{"compound": "La2CrMoO8", "space_group": "C2", "system": "uniaxial [001] strain of +3%", "method": "r2SCAN", "largest spin moment on one atom [μB]": 1.611}
{"compound": "TiNbMoN3", "space_group": "Cm", "method": "r2SCAN", "energy of formation [eV/atom]": -1.26}